Calculated properties

- CrVO4-type indium phosphate [#63], lead incorporated on the indium sublattice, 1 out of 8: r2SCAN+rVV10 net spin moment of the cell 1 μB, largest spin moment on one atom 0.220 μB
- VWCr2 [Fm-3m]: r2SCAN meta-GGA calculated band gap 0.00 eV